[r²SCAN] P at the symmetric tilt GB in hcp Ru with boundary plane (10-13) and tilt axis [1-210], replacing Ru, 4.5 solute atoms per nm²: minimum P–Ru separation = 2.38 angstrom, shortest P–P interatomic distance = 2.70 angstrom, net Bader charge of the P solute atom = -0.20 e, expansion normal to the boundary relative to the clean boundary = -0.12 angstrom